DFT results

Calculations on NaP5 in #62 with r²SCAN yield an energy separation between the two highest valence bands of 0.00 eV.
Calculations on C11H20N2O2 in #7 with r²SCAN+rVV10 yield an energy separation between the two highest valence bands of 0.02 eV.
Calculations on C6H6N2O4 in #7 with r²SCAN+rVV10 yield an energy separation between the two highest valence bands of 0.00 eV.
With r²SCAN, we obtain for Ac5As2O10Cl in C2/m an energy separation between the two highest valence bands of 0.04 eV.
With r²SCAN+rVV10, we obtain for C5H6N3Br in #2 an energy separation between the two highest valence bands of 0.02 eV.
With r²SCAN, we obtain for Ba3Lu2Zn5O11 in #216 an energy separation between the two highest valence bands of 0.00 eV.
With r²SCAN+rVV10, we obtain for CsYSe2 in P63/mmc an energy separation between the two highest valence bands of 0.00 eV.
With r²SCAN+rVV10, we obtain for Rb2TbErTe4 in #10 an energy separation between the two highest valence bands of 0.00 eV.
Calculations on Cs3Na2I3Br2 in #139 with r²SCAN+rVV10 yield an energy separation between the two highest valence bands of 0.00 eV.
With r²SCAN+rVV10, we obtain for CsRbSiSeS2 in #12 an energy separation between the two highest valence bands of 0.01 eV.
With r²SCAN, we obtain for LiCu3ZrS4 in P-43m an energy separation between the two highest valence bands of 0.00 eV.
With r²SCAN+rVV10, we obtain for C13H19N3O2 in P21 an energy separation between the two highest valence bands of 0.00 eV.
Calculations on NASICON-type AgSn2(PO4)3 with r²SCAN yield an energy separation between the two highest valence bands of 0.00 eV.
With r²SCAN, we obtain for Cs2SrP4O12 in #82 an energy separation between the two highest valence bands of 0.00 eV.
With r²SCAN+rVV10, we obtain for C3H2N6O2 in #19 an energy separation between the two highest valence bands of 0.00 eV.
Calculations on tetragonal CsPb2Br5 with r²SCAN+rVV10 yield an energy separation between the two highest valence bands of 0.00 eV.
With r²SCAN+rVV10, we obtain for C20H14N6PdS4 in #2 an energy separation between the two highest valence bands of 0.75 eV.
With r²SCAN+rVV10, we obtain for C20H24 in R-3 an energy separation between the two highest valence bands of 0.00 eV.
With r²SCAN, we obtain for CsRb2CdF5 in #71 an energy separation between the two highest valence bands of 0.07 eV.
Calculations on Rb3MgCl5 in #140 with r²SCAN+rVV10 yield an energy separation between the two highest valence bands of 0.00 eV.
With r²SCAN, we obtain for RbAuF6 in #148 an energy separation between the two highest valence bands of 0.00 eV.
Calculations on Rb4Cd3F10 in #139 with r²SCAN yield an energy separation between the two highest valence bands of 0.02 eV.
Calculations on K2CdCl4 in #55 with r²SCAN+rVV10 yield an energy separation between the two highest valence bands of 0.00 eV.
Calculations on Rb2LiGaF6 in #166 with r²SCAN yield an energy separation between the two highest valence bands of 0.02 eV.